DFT results

r2SCAN gives the Ti-Ru-Rh compound Ti₆Ru₅Rh in Immm a single-crystal elastic constant C11 of 367 GPa, a single-crystal elastic constant C12 of 130 GPa, a single-crystal elastic constant C13 of 186 GPa, a single-crystal elastic constant C22 of 415 GPa, a single-crystal elastic constant C23 of 130 GPa and a single-crystal elastic constant C33 of 368 GPa.